Calculated properties

amorphous SiO2 with 4.1×10¹⁴ OH/cm², reaction O-H* + O-Ni(C5H5)* → (O)2Ni* + CpH (later ligand exchange; following O-H* + NiCp2 → O-Ni(C5H5)* + CpH; the grafted Ni is bonded to one O and one OH of the surface), 1.45 nm² cell by r²SCAN+rVV10 (remark: one patch of a glass that a learned potential made) => d(H–C) at the TS (bond formed) 1.31 Å, R(O-H) in the transition-state geometry, bond broken 1.34 Å, length of the shortest of 5 scissile Ni–C bonds in the TS geometry 2.14 Å, TS bond length r(Ni–C), longest of 5 bonds broken in the reaction 2.93 Å, lower bound on the imaginary frequency of the transition state 950 cm^-1
hydroxylated rutile SnO2(110), with 4.7 terminal OH and 4.7 bridging OH per nm², reaction O-H* + AlMe3 → O-AlMe2* + CH4 (first ligand exchange), 1.29 nm² cell by r²SCAN+rVV10 (remark: other bonds change too; sensitive to the slab's thickness) => d(H–C) at the TS (bond formed) 1.50 Å, d(Al–O) at the TS (bond formed) 1.84 Å, R(O-H) in the transition-state geometry, bond broken 1.17 Å, R(Al-C) in the transition-state geometry, bond broken 2.12 Å, lower bound on the imaginary frequency of the transition state 756 cm^-1